Simulation summary

Al3B4P5As2 (space group Imm2), -0.75% isotropic strain within the (010) plane
functional: GGA-PBEsol
energy relative to the unstrained structure: 1.493 meV atom⁻¹
half-trace of the in-plane stress tensor (compression negative): -2.050 GPa

HfCuIr2Co2Al2 (space group P-4m2), (001)-plane biaxial strain: +3%, cell clamped out of plane
functional: r²SCAN
remark: doubtful
energy relative to the unstrained structure: 32.67 meV atom⁻¹

Nb6AlGaC2 (space group Amm2), +3% isotropic strain within the (010) plane
functional: r²SCAN
energy relative to the unstrained structure: 21.30 meV atom⁻¹
half-trace of the in-plane stress tensor (compression negative): 7.241 GPa

Fe2B (space group I4/mcm), +2.4% isotropic strain within the (001) plane
functional: SevenNet-0 (machine-learned potential)
energy relative to the unstrained structure: 12.65 meV atom⁻¹
half-trace of the in-plane stress tensor (compression negative): 8.900 GPa